At the r²SCAN level, CrPt6Sn [P4/mmm] shows a modulus of the Cr atomic spin moment with SO coupling of 3.17 μB and a total spin magnetization with SOC of 3.14 μB per formula unit. At the r²SCAN+U level, SrFeCmRuO6 [#7] shows a modulus of the Fe atomic spin moment with SO coupling of 3.90 μB, a magnitude of the Cm spin magnetic moment with spin-orbit coupling of 6.19 μB and a modulus of the Ru atomic spin moment with SO coupling of 1.11 μB. At the r²SCAN+U level, SrBi3Fe3TiO12 [#146] shows a modulus of the Fe atomic spin moment with SO coupling of 3.91 μB. At the r²SCAN level, Ba3InRuIrO9 [#186] shows a modulus of the Ru atomic spin moment with SO coupling of 1.19 μB. At the r²SCAN level, Hf2FeAl3 [P63/mmc] shows a modulus of the Fe atomic spin moment with SO coupling of 2.42 μB. At the r²SCAN+rVV10 level, Cs2Li2NpS4 [#12] shows a modulus of the Np atomic spin moment with SO coupling of 2.77 μB. At the r²SCAN+U+rVV10 level, RbMnSn2Cl8 [P-1] shows a modulus of the Mn atomic spin moment with SO coupling of 3.77 μB and a total spin magnetization with SOC of 4.00 μB per formula unit. According to r²SCAN+U, FrMnF4 [#85] has a modulus of the Mn atomic spin moment with SO coupling of 3.29 μB and a total spin magnetization with SOC of 4.00 μB per formula unit. At the r²SCAN level, AgCrSnSe3 [Cmcm] shows a modulus of the Cr atomic spin moment with SO coupling of 2.94 μB. At the r²SCAN level, GdBi2O4At [#123] shows a modulus of the Gd atomic spin moment with SO coupling of 6.86 μB. At the r²SCAN level, CeOsSi3 [I4mm] shows a modulus of the Ce atomic spin moment with SO coupling of 0.62 μB. According to r²SCAN+rVV10, Rb3Np3TiS8 [#166] has a modulus of the Np atomic spin moment with SO coupling of 3.33 μB. At the r²SCAN+rVV10 level, RbLiNpSe3 [Cmcm] shows a modulus of the Np atomic spin moment with SO coupling of 2.90 μB. According to r²SCAN+U+rVV10, TlVBr2F [#123] has a modulus of the V atomic spin moment with SO coupling of 2.19 μB. According to r²SCAN, Na2AcOsO6 [#14] has a modulus of the Os atomic spin moment with SO coupling of 0.40 μB and a total spin magnetization with SOC of 0.90 μB per formula unit. At the r²SCAN level, CeAu2In4 [#62] shows a modulus of the Ce atomic spin moment with SO coupling of 1.04 μB and a total spin magnetization with SOC of 0.52 μB per formula unit. At the r²SCAN level, CrPuS3 [#62] shows a modulus of the Cr atomic spin moment with SO coupling of 2.69 μB, a modulus of the Pu atomic spin moment with SO coupling of 4.60 μB and a total spin magnetization with SOC of 4.85 μB per formula unit. At the r²SCAN+rVV10 level, Tl3UGe2Te6 [#12] shows a modulus of the U atomic spin moment with SO coupling of 1.59 μB. According to r²SCAN, Na2Pd2US4 [C2/m] has a modulus of the U atomic spin moment with SO coupling of 1.20 μB. According to r²SCAN+rVV10, Rb2Ac2USe6 [C2/m] has a modulus of the U atomic spin moment with SO coupling of 1.87 μB. According to r²SCAN+U, NiCo(TeO3)2 [#5] has a modulus of the Ni atomic spin moment with SO coupling of 1.69 μB, a modulus of the Co atomic spin moment with SO coupling of 2.51 μB and a total spin magnetization with SOC of 1.00 μB per formula unit. At the r²SCAN level, Y2MnIr3P4 [#115] shows a modulus of the Mn atomic spin moment with SO coupling of 3.36 μB. At the r²SCAN+rVV10 level, KAgPuTe3 [Cmcm] shows a modulus of the Pu atomic spin moment with SO coupling of 4.37 μB. According to r²SCAN+rVV10, GeMoTe6 [#12] has a modulus of the Mo atomic spin moment with SO coupling of 0.90 μB and a total spin magnetization with SOC of 1.08 μB per formula unit. According to r²SCAN, Cs2NpO2(SO4)2 [#14] has a modulus of the Np atomic spin moment with SO coupling of 0.74 μB and a total spin magnetization with SOC of 0.93 μB per formula unit. At the r²SCAN+U level, Tl2AcPuO6 [#12] shows a modulus of the Pu atomic spin moment with SO coupling of 1.16 μB. According to r²SCAN+U+rVV10, Cu2SbBr6 [#12] has a modulus of the Cu atomic spin moment with SO coupling of 0.21 μB and a total spin magnetization with SOC of 0.94 μB per formula unit. According to r²SCAN, TiMnIr2 [#123] has a modulus of the Mn atomic spin moment with SO coupling of 3.65 μB. At the r²SCAN+U level, Ca2CoTe4O10Cl2 [#2] shows a modulus of the Co atomic spin moment with SO coupling of 2.57 μB. At the r²SCAN level, Co3Ta2S8 [Pbam] shows a modulus of the Co atomic spin moment with SO coupling of 1.04 μB and a total spin magnetization with SOC of 2.99 μB per formula unit. At the r²SCAN+U level, RbPb2PuO6 [#146] shows a modulus of the Pu atomic spin moment with SO coupling of 1.20 μB. At the r²SCAN level, RhPdPt2 [#123] shows a modulus of the Rh atomic spin moment with SO coupling of 0.64 μB, a modulus of the Pd atomic spin moment with SO coupling of 0.37 μB, a modulus of the Pt atomic spin moment with SO coupling of 0.26 μB and a total spin magnetization with SOC of 1.48 μB per formula unit.